With HSE06, with the vacuum from r2SCAN+rVV10, we obtain for the (010) surface of TlI3 [Cmcm] (against: TiO2) an ionisation energy by HSE06 of 6.56 eV and an electron affinity by HSE06 of 5.21 eV. Calculations on Ho3Sc2Ga3O12 [Ia-3d] with HSE (remark: 4f levels left out) yield a calculated band gap of 5.52 eV. Calculations on CdMg9O20Zn10 [Pm] with r2SCAN+rVV10, averaged at 300 K yield a mean hole mass of 4.14 mₑ. With r²SCAN, we obtain for C6F2Sc5Ta2 [R-3m] a net magnetic moment of 0.00 μB per atom. Calculations on wurtzite GaAs [P63mc] with HSE yield a calculated least direct gap of 1.44 eV and a calculated band gap with spin-orbit coupling of 1.32 eV. In experiments on GaAs (F-43m), the band gap is 1.43 eV (bulk). In experiments on GaAs (phase not stated), the band gap is 1.4 eV (cesiated surface). Calculations on BiGa3Ir4Sr [P4/nmm] with r²SCAN yield a density of 13.19 g/cm³, an energy above competing phases of 105 meV/atom, a cohesive energy of 4.98 eV/atom and a states at Fermi level of 0.39 per eV per atom. Calculations on the (01-18) surface plane of Cu6GaGe [R-3m] with r²SCAN yield a surface energy of 1.20 J/m². Calculations on diaspore-type GaHO2 with the study of doping limits (r2SCAN, against HSE06's band edges) yield a p-type doping limit above the valence-band top of 1.61 eV and a n-type doping limit below the conduction-band bottom of 1.22 eV. With r²SCAN, we obtain for the (111) surface of LuNi4Ag [F-43m] an adsorption energy of whole NH3 in r2SCAN of -0.60 eV. Calculations on Na on Sr's site in SrSnTe2 [Fd-3m] with the study of a defect (r2SCAN, against HSE06's band edges, with one trapped carrier's self-interaction removed) yield a defect's formation energy in mid-gap, under the growth that favours it of -0.46 eV. Calculations on BiCNb2 [P-3m1] with r²SCAN yield a shear modulus of 40 GPa and a Young's modulus of 100 GPa. Calculations on IrOsSbTeSeS [Pca21] with r2SCAN+rVV10 yield a formation energy of -0.38 eV per atom. With r2SCAN+rVV10, we obtain for Ag2Cl4Mg [Fd-3m] a formation energy of -1.28 eV per atom. Calculations on Bi4PbS7 [P-3m1] with r2SCAN+rVV10 yield a net magnetic moment of 0.00 μB per atom. Calculations on the (111) surface plane of AgLa15O24 [I4/m] with r²SCAN yield a surface energy of 0.81 J/m². Calculations on the (110) surface plane of Al2Mg2N4Sr [P4/m] with r²SCAN yield a surface energy of 1.52 J/m².